Simulation summary

The Ag_Si defect in zinc-blende Si0.5Ge0.5 in F-43m (an ordered alloy, net spin 1 μB at charge 0 and 2 μB at charge -1) was studied in r²SCAN (remark: the spin is unsure; such values missed their lab check), where its full width at half maximum of the emission band at 0 K for electron capture at charge 0 equals 0.06 eV.

An O atom (bonded to 1 In, 1 Ga and 2 Zn; 2.87 Å from the defect) at interstitial H (charge +1; as a hydroxyl; nearest metals Ga at 2.4 Å, Zn at 2.6 Å, In at 3.0 Å, Ga at 3.1 Å and Zn at 3.3 Å) in amorphous indium gallium zinc oxide with an atomic ratio of In:Ga:Zn = 1:3:2 was studied in r²SCAN (remark: such values missed their lab check; a learned potential made the glass), where its electric quadrupole coupling constant C_Q of the O-17 nucleus equals 1.69 MHz and its η (EFG) equals 0.51.

Zn2SnO4 (P4122) with Ta on 25% of the Sn sites (3.1×10²¹ cm⁻³) (periodic array of neutral dopants, at the undoped r2SCAN lattice, no spin-orbit coupling) was studied in HSE06 on r2SCAN geometries (remark: not checked against measurements), where its Fermi-surface spectral weight of the unfolded band equals 67 %, its tantalum admixture in the band at the Fermi energy equals 16 % and its wavefunction weight of the undoped band on the replaced atom at kF equals 6.1 %.

Within r²SCAN, InSb:Ge (F-43m, N_Ge = 4.5×10²⁰ cm⁻³, 3.12% of In sites) (periodic array of neutral dopants, at the undoped r2SCAN+rVV10 lattice, no spin-orbit coupling) (remark: the same calculation in HSE06 missed its lab check) is found to have a rigid-band blue shift of the absorption edge of the undoped host at the same electron density of 1.016 eV, an optical effective mass for the same electron doping modeled by a rigid Fermi-level shift in the undoped host of 0.181 m_e and an unscreened Drude plasma frequency of the pure host with equivalent rigid-band electron doping of 1.86 eV.

An O atom (in C5H7O2; bonded to C, and to 2 Y of the surface) of reacted acetylacetone (enol) (split into C5H7O2 (on Y) and H (on O)) on fluorinated bixbyite Y2O3(111), with 3.1 bridging F per nm² (coverage 0.52 per nm²) was studied in PBEsol ΔSCF on r2SCAN+rVV10 geometries (remark: not checked against measurements; other products may be lower), where its O 1s core-electron binding energy (CEBE) shift referenced to O attached to C in an isolated Hacac molecule equals -0.76 eV.

The band of the O-H stretch of OH bonded to Hf and Mo (one mode per cell) at the reacting site after the step O-H* + MoO2Cl2 → O-MoO2Cl* + HCl on amorphous HfO2 with 6.7 OH per nm² (1.2 nm² cell) was studied in r2SCAN+rVV10 (remark: not checked against measurements; one small patch, and a learned potential made the glass; the product may have lower forms), where its integrated IR absorption intensity per cell, polarised along the surface normal equals 4.8 km/mol.

Ga on Si's site next to S on O's site in α-quartz SiO2 in P3221 (charge +2, spin 1/2, about C1 symmetry, nucleus: S with 1 O at 1.58 Å and 1 Si at 2.35 Å, part of the defect and with the most spin) was studied in PBEsol on HSE06 geometries (remark: the isotropic part lacks core polarization), where its isotropic component of the sulfur-33 hyperfine interaction equals 22.0 MHz and its uniaxial hyperfine constant (A∥ − a)/2 of sulfur-33 equals 72.8 MHz.

Within PBEsol on HSE06 geometries, the Li_Ga–In_Ga pair in beta-Ga2O3 (charge -1, spin 1/2, on the Ga site with 4 O at a mean 1.84 Å and the Ga site with 6 O at a mean 2.00 Å, about C1 symmetry) is found to have a total gallium spin population of -0.01 electrons, a total indium spin population of 0.00 electrons, a total lithium spin population of 0.00 electrons and a total oxygen spin population of 1.01 electrons.